DFT results

At the r2SCAN level, BaAgZnAs2 [I-4m2] shows a c-axis resistivity scaling figure of merit (ρ0λ) of 20.35 10⁻¹⁶ Ω m².